DFT results

Within r2SCAN, Cs2Li2CeO4 (C2/m) is found to have an electrons per atom (filled shells, O 2p) of 5.0 and a band centre from the valence band top (filled shells, O 2p) of -1.09 eV. Within r2SCAN, Ag2PdSnF8 (P-1) is found to have an electrons per atom (filled shells, Ag 4d) of 9.9, a band centre from the valence band top (filled shells, Ag 4d) of -1.05 eV, an electrons per atom (filled shells, Pd 4d) of 8.5, a band centre from the valence band top (filled shells, Pd 4d) of -1.45 eV, an electrons per atom (filled shells, Sn 5s) of 0.5 and a band centre from the valence band top (filled shells, Sn 5s) of -8.61 eV. Y4P2Te (R-3m) was studied in r2SCAN+rVV10, where its electrons per atom (filled shells, Y 4d) equals 2.0, its electrons per atom (filled shells, P 3p) equals 3.9, its band centre from the Fermi level (filled shells, P 3p) equals -3.18 eV, its electrons per atom (filled shells, Te 5s) equals 1.6, its band centre from the Fermi level (filled shells, Te 5s) equals -12.23 eV and its electrons per atom (filled shells, Te 5p) equals 4.6. Within r2SCAN, KScW2O8 (C2/c) is found to have an electrons per atom (filled shells, K 3p) of 6.0, a band centre from the valence band top (filled shells, K 3p) of -10.79 eV, an electrons per atom (filled shells, Sc 3d) of 1.1, a band centre from the valence band top (filled shells, Sc 3d) of -2.67 eV, an electrons per atom (filled shells, W 5d) of 3.1 and a band centre from the valence band top (filled shells, W 5d) of -3.95 eV.